Calculated properties

- reaction Ir(hfac)* → Ir* + hfac* on Ir(111), hfac: hexafluoroacetylacetonate: r2SCAN+rVV10//rev-vdW-DF2 (remark: the same calculation in rev-vdW-DF2 missed its lab check; the barrier may be too low, as DFT didn't follow the whole path; DFT didn't follow the whole path) intrinsic activation energy of the surface step, from the adsorbed reactant 1.25 eV
- amorphous SiO₂ with 4.1 OH per 100 Å² of surface, RuO4 adsorbed on a full inhibitor layer of HCOOH (bound by HCOOH + OH* → CHO2* + H2O; 4.1 per nm²), 1.45 nm² cell: ωB97M-V//r2SCAN+rVV10 (remark: not checked against measurements; one patch of a glass that a learned potential made; the slab has a lower form) adsorption energy for molecular (undissociated) adsorption, negative if favorable -0.68 eV